formula  space group  system  theory  calculated widest DOS gap near the Fermi level E_F [eV]  calculated highest occupied to lowest unoccupied eigenvalue gap [eV]
Cd₃Zn₃S₅Se  No. 1  Li_Zn center (site 1 of 3), 1-in-6 replacement  r2SCAN meta-GGA  1.849  0.000
AuCoS₂  No. 194  Pb_Co center, 1-in-8 replacement  r2SCAN+rVV10  0.303  0.000
AgAlSiTe₄  No. 82  V_Si× center, 35-site supercell  DSH  1.854  1.854
Li4HF3  Pm-3m  neutral H vacancy, 32-atom cell  PBEsol+D3(BJ)  3.360  1.591